{"compound": "baddeleyite-type hafnium dioxide", "system": "scandium atom occupying a hafnium lattice site next to a copper interstitial defect (Sc_Hf–Cu_i), overall spin moment 0 μB when the defect charge is 0, 1 μB when it is -1, metastable arrangement when it is 0", "method": "r2SCAN", "remark": "one charge is never the lowest (negative U); such energies were too low in their lab check", "vertical photoionization energy (electron release from charge -1) [eV]": 1.47}
{"compound": "anatase titania", "system": "magnesium atom occupying a titanium lattice site (Mg_Ti), total magnetic moment 1 μB for q = -1 and 0 μB for q = -2", "method": "r2SCAN", "remark": "one charge is never the lowest (negative U); the host also self-traps holes; such energies were too low in their lab check", "vertical photoionization energy (hole release from charge -1) [eV]": 1.49}